First-principles data

At the HSE06+D3 level, CsSbO3 (R-3) shows a net moment of 0.0 μB/atom.
According to r2SCAN, TcNi6Ga (P4/mmm) has a density of 9.60 g/cm³, an energy above competing phases of 60 meV/atom, a cohesive energy of 4.73 eV/atom and a states at Fermi level of 0.72 per eV per atom.
According to r2SCAN, Mg2GaAsN4 (Pmn21) has a lattice thermal conductivity in its best direction at 300 K by the Boltzmann equation in r2SCAN of 66.70 W/(m K).
At the r2SCAN level, a (211) slab of K2HgSnTe4 (I-42m) shows a surface energy of 0.3 J/m2.
According to DD-r2SCANH with spin-orbit coupling, Na2MgSn2S6 (C2/m) has an excess of the least direct gap over the band gap by DD-r2SCANH of 0.27 eV.
According to r2SCAN, a (10-14) slab of Ca2Au6Si3 (R-3c) has a surface energy of 0.8 J/m2.
According to r2SCAN, intrinsic part, bands filled at 300 K, Li3In2 (R-3m) has a spin Hall conductivity in r2SCAN with the spin along its own flow of 75 ħ/e S/cm and a spin Hall conductivity in r2SCAN of 134 ħ/e S/cm.
According to r2SCAN, Mg2TaAlB8 (P6/mmm) has a volume of 9 Å³/atom.